Calculated properties

MACE-MPA-0+D3(BJ) (machine-learned potential) predicts that InGa3Se2S2 in P3m1 (+3% uniaxial strain along [1-100]) has a lowest ω_opt(Γ) (< 0 if imaginary) of 24.12 1/cm.